{"formula": "Ti₂GaSi₃(010) surface", "sg": "Amm2, No. 38", "case": "5.3 Å film", "xc": "rMS-RPBEl", "N(E) within ~0.2 eV of EF [states/eV per atom]": 0.879}
{"formula": "Mg2Ga", "sg": "R32", "case": "(10-10) surface, 7.7 Å film", "xc": "HSE12", "N(E) within ~0.2 eV of EF [states/eV per atom]": 0.290}
{"formula": "tin monoarsenide (SnAs)", "sg": "P6₃/mmc, No. 194", "case": "(10-10)-oriented surface, 13.7 Å film", "xc": "r2SCAN+D3(BJ)", "N(E) within ~0.2 eV of EF [states/eV per atom]": 0.300}
{"formula": "SrNbO₃(001) surface", "sg": "Pnma, No. 62", "case": "11.3 Å film", "xc": "DFT (PBEsol)", "N(E) within ~0.2 eV of EF [states/eV per atom]": 0.376}
{"formula": "Mn₃Ni", "sg": "I4/mmm, No. 139", "xc": "AM05", "remark": "doubtful: the cell isn't fully relaxed", "N(E) within ~0.2 eV of EF [states/eV per atom]": 1.053, "average Fermi velocity [10⁵ m/s]": 3.036, "degree of spin polarisation around EF [%]": 31.97, "max. atomic spin moment ms [μB]": 1.019}
{"formula": "HfFe₄Ge₂(100) surface", "sg": "P4₂/mnm, No. 136", "case": "10.4 Å film", "xc": "r2SCAN meta-GGA", "N(E) within ~0.2 eV of EF [states/eV per atom]": 0.470, "degree of spin polarisation around EF [%]": -3.08, "max. atomic spin moment ms [μB]": 3.139}
{"formula": "MgY₂Se₃", "case": "thin film exposing the (001) face, about 9 Å thick (on the ordered crystal's own axes), with Sc for the outermost Y", "xc": "PBEsol+U", "N(E) within ~0.2 eV of EF [states/eV per atom]": 0.637}
{"formula": "Hf₄C₂AsS(11-20) surface", "sg": "P-6m2, No. 187", "case": "6.7 Å film", "xc": "r2SCAN meta-GGA", "N(E) within ~0.2 eV of EF [states/eV per atom]": 0.353}
{"formula": "Mg₅Hf₃(110) surface", "sg": "P4/mmm, No. 123", "case": "6.6 Å film", "xc": "WC", "N(E) within ~0.2 eV of EF [states/eV per atom]": 0.967}
{"formula": "B19 TiPt(110) surface", "case": "8.2 Å film", "xc": "HSE06 hybrid DFT", "N(E) within ~0.2 eV of EF [states/eV per atom]": 0.446}
{"formula": "YbPdZn(001) surface", "sg": "Pnma, No. 62", "case": "11.7 Å film", "xc": "r2SCAN meta-GGA", "remark": "doubtful: the average over energy may be far from the value at the Fermi level itself, and can even change the other way", "N(E) within ~0.2 eV of EF [states/eV per atom]": 2.273}
{"formula": "Sc₅GeSe₅(100) surface", "sg": "C2/m, No. 12", "case": "11.4 Å film", "xc": "HSE06 hybrid DFT", "N(E) within ~0.2 eV of EF [states/eV per atom]": 0.272}